Simulation summary

According to BEEF-vdW, Mg$_2$NiSO$_3$ (Amm2, orthorhombic) (remark: doubtful: the cell and its end members may not have kept one structure) has an energy of mixing from Mg2NiO4 and Mg2NiS4 in the Cmmm structure of -13.14 meV/atom.
According to LDA, Mg$_2$NiS$_2$O$_2$ (Cmmm, orthorhombic) (remark: doubtful: the cell and its end members may not have kept one structure) has an energy of mixing from Mg2NiO4 and Mg2NiS4 in the Cmmm structure of 161.1 meV/atom.